## β-Ge<sub>3</sub>N<sub>4</sub> [P6<sub>3</sub>/m], silicon incorporated on the germanium sublattice, 1 out of 12
PET-OMat-S (machine-learned potential) results
ΔE<sub>sub</sub>: -2.39 eV